Computed values

| crystal | symmetry | system | theory | remark | result |
|---|---|---|---|---|---|
| HfLu | P-6m2 | on the lattice of HfZr | GGA-PBEsol | - | density of states within about 0.2 eV of the Fermi level 1.187 states/eV per atom; mean Fermi velocity 3.004 10⁵ m/s |
| LaLuO3 | P2_1/m | ε_biax = -1% in the (001) plane | GGA-PBEsol | - | lattice constant a 5.691 Å; lattice constant b 3.672 Å; lattice constant c 6.645 Å; density 8.655 g/cm³; mean distance to the nearest neighbour 2.223 Å; shortest distance from O to its first shell of neighbours 2.162 Å |
| Mo3S4Te2 | - | sheet, +1.6% uniaxial strain along a shortest lattice vector | GGA-PBE | doubtful | electron affinity 3.4 eV |
| Sn3PbGe4Si4 | Cm | -1% uniaxial strain along [010] | r²SCAN | - | energy relative to the unstrained cell 0.963 meV/atom; uniaxial stress, positive in tension -1.113 GPa |